Simulation summary

At the HISS level, an interstitial Mo atom in monoclinic HfO₂ (space group P2₁/c, #14) (μ_tot(q = +5) = 1 μB, μ_tot(q = +4) = 2 μB) (remark: the spin is unsure; an unsure charge correction; such values missed their lab check) shows an emission width at 0 K (electron capture at charge +5) of 0.56 eV.
According to DFT-HSE06, Bi at the Si position in β-Si₃N₄ (total magnetization (μB): 1 for q = 0, 0 for q = -1, metastable minimum for q = -1) (remark: one charge is never the lowest (negative U); such values missed their lab check) has an emission width at 0 K (electron capture at charge 0) of 0.42 eV and an emission width at 0 K (hole capture at charge -1) of 0.46 eV.
According to DD-r²SCAN, Pt on Si's site next to interstitial H in diamond cubic Si (space group Fd-3m) (net spin 1 μB at charge 0 and 0 μB at charge -1) (remark: the spin is unsure; such values missed their lab check) has an emission width at 0 K (electron capture at charge 0) of 0.10 eV and an emission width at 0 K (hole capture at charge -1) of 0.11 eV.
At the DD-r²SCAN level, Pd on Si's site in 4H-SiC (space group P63mc) (on the hexagonal site of Si, net spin 2 μB at charge 0 and 3 μB at charge -1) (remark: such values missed their lab check) shows an emission width at 0 K (electron capture at charge 0) of 0.37 eV and an emission width at 0 K (hole capture at charge -1) of 0.35 eV.